First-principles data

According to ωB97M-V//ωB97X-D3(BJ), the gas-phase reaction Ga(CH<sub>3</sub>)<sub>2</sub>Cl + HCl → Ga(CH<sub>3</sub>)Cl<sub>2</sub> + CH<sub>4</sub> has an enthalpy of reaction at 298 K of -123.4 kJ mol⁻¹, a free enthalpy of reaction Δ<sub>r</sub>G at 100 °C and 1 bar of -120.9 kJ mol⁻¹, a free enthalpy of reaction Δ<sub>r</sub>G at 200 °C and 1 bar of -120.2 kJ mol⁻¹, a free enthalpy of reaction Δ<sub>r</sub>G at 300 °C and 1 bar of -119.4 kJ mol⁻¹ and a free enthalpy of reaction Δ<sub>r</sub>G at 400 °C and 1 bar of -118.5 kJ mol⁻¹.
According to CCSD(T)//ωB97X-D3(BJ), the gas-phase ligand-exchange reaction SiH<sub>2</sub>(OCH<sub>3</sub>)<sub>2</sub> + AlH<sub>3</sub> → SiH<sub>3</sub>OCH<sub>3</sub> + AlH<sub>2</sub>(CH<sub>3</sub>O) (remark: not checked against measurements) has an enthalpy of reaction at 298 K of -24.3 kJ mol⁻¹.